We ran r²SCAN+rVV10 on the Mo interstitial in trigonal Te and found that its closest molybdenum–tellurium distance, charge state +3 is 2.61 Å and its closest molybdenum–tellurium distance, charge state +2 is 2.69 Å.